Computed values

Cs2ThBr5I in I4mm, -1.6% uniaxial strain along [100] by hybrid DFT (HSE06) => calculated Eg 4.85 eV
Bi2ScAlO6 in R3, rhombohedral by PET-OMAD-S (machine-learned potential) => V/N 12.2 Å³ per atom
ordered Mg0.5Cd0.5Se0.5S0.5 in Pmm2, orthorhombic, biaxially strained by -0.75% in the (001) plane by HSE03 => V/N 20.3 Å³ per atom
SrZnIn in C2/m, monoclinic by r²SCAN+SOC => V/N 26.5 Å³ per atom
TaNb3PN3 in Cm, monoclinic by DFT-PBEsol => lowest q = 0 optical phonon frequency ν_opt (minus sign if imaginary) 163.7 1/cm
Sc2SbSe in P-6m2, hexagonal by PET-MAD-S 1.6 (machine-learned potential) => V/N 23.4 Å³ per atom
BaSrPdAg in Amm2, orthorhombic, +2% biaxial strain in (001), no Poisson relaxation by DFT (r2SCAN) (remark: without LO-TO splitting) => highest Γ-point phonon frequency 118 1/cm
Ba2LuAsO6 in Fm-3m, cubic by DFT (LDA) (remark: doubtful) => directionally averaged hole effective mass (harmonic mean) 1.629 mₑ
B8 BaO, -3% biaxial strain in (11-20), no Poisson relaxation by DFT (r2SCAN) => lowest q = 0 optical phonon frequency ν_opt (minus sign if imaginary) 91.06 1/cm
ordered GaP0.5Sb0.5 in R3m, rhombohedral by PET-OMAD-S+D3(BJ) (machine-learned potential) => lowest q = 0 optical phonon frequency ν_opt (minus sign if imaginary) 34.27 1/cm
ordered Cd0.4Mg0.6S0.4Te0.6 in R3m, rhombohedral, biaxially strained by +2% in the (0001) plane by rSCAN => calculated lowest direct band-gap energy E_dir 1.109 eV
InRhPdZn in F-43m, cubic by PET-OMAD-S (machine-learned potential) => formation energy -0.48 eV per atom
BaZn2SnGe in Imm2, orthorhombic by hybrid DFT (HSE06) (remark: doubtful: it includes the strain energy of another functional's geometry) => formation energy -0.35 eV per atom
Au6LiAg in Cmmm, orthorhombic, +0.75% strain applied along the [010] axis by MACE-MPA-0 (machine-learned potential) => energy relative to the unstrained structure 0.139 meV atom⁻¹, uniaxial stress (tension positive) 0.343 GPa
rhombohedral LaGaO3 in R-3c, +3.6% biaxial strain in the (0001) plane by PET-OMat-S (machine-learned potential) => energy relative to the unstrained structure 31.59 meV atom⁻¹, mean biaxial stress (tension positive) 11.08 GPa
CdAl2SeTe3 in P1, +3% uniaxial strain along [010], other dimensions held by DFT-PBEsol => energy relative to the unstrained structure 3.693 meV atom⁻¹, uniaxial stress (tension positive) 1.284 GPa